Simulation summary

1. CrTcOF₅ in Pc, #7: r²SCAN+U largest atomic moment 2.41 μB, magnetisation 0.00 T, lead of parallel spins over the best other order -183.9 meV per magnetic atom
2. Hf2GeO2 in P63/mmc: r2SCAN volume 14.6 Å³/atom
3. AlHf₃N₅ in Pm, #6: r2SCAN density 9.25 g/cm³, energy above competing phases 105 meV/atom, cohesive energy 6.90 eV/atom
4. Rb₂K₄CdP₂Te in R3̄m, #166: r2SCAN energy of formation -0.68 eV/atom